[PET-OMat-S (machine-learned potential)] monoclinic Cr2Ir2CoNi [Pm]: heat of formation = -0.13 eV atom⁻¹
[GAM] tetragonal Nb3MoRu2 [P4/mmm]: C44 = 106.1 GPa, VRH Poisson's ratio = 0.304, longitudinal sound speed in the polycrystalline material = 6.021 km s⁻¹, polycrystalline transverse sound velocity = 3.193 km s⁻¹, Debye characteristic temperature from elastic data = 419.4 K
[vdW-DF2] cubic InCo4NiSe8 [F-43m]: atomic volume = 21.1 Å3/atom
[r²SCAN-L] WMo2Ni [P4/mmm]: heat of formation = 0.16 eV atom⁻¹
[rMS-RPBEl] orthorhombic YC [Cmcm]: atomic volume = 16.3 Å3/atom
[rVV10] SnS2 [P42/nmc]: C33 = 28.88 GPa, C44 = 12.83 GPa, VRH Poisson's ratio = 0.304
[DFT-HSE06] tetragonal ordered Zn2S0.5Se0.5Po [I-42m], +3% uniaxial strain along [110]: a-axis length = 6.045 Å, length of lattice vector c = 11.71 Å, calculated density = 6.140 g/cm^3, mean nearest-neighbour (NN) spacing = 2.503 Å, shortest center-to-vertex distance in the Se coordination polyhedron = 2.534 Å, longest Se bond length in the first coordination shell = 2.570 Å
[DFT-r2SCAN] rhombohedral Cd5Zn2S6Se [R3m]: directional harmonic mean hole mass ⟨1/mh*⟩⁻¹ = 0.384 mₑ